Q: What does rev-vdW-DF2 give for O-precovered Ir(211) (3.7 O per nm²) with adsorbed CCH2CHC (slab cell with a surface area of 1.09 nm²)?
A: The shortest bond from adsorbate C to surface Ir is 1.94 Å, the longest C-C bond length within the adsorbate is 1.51 Å and the longest C-H bond length within the adsorbate is 1.11 Å.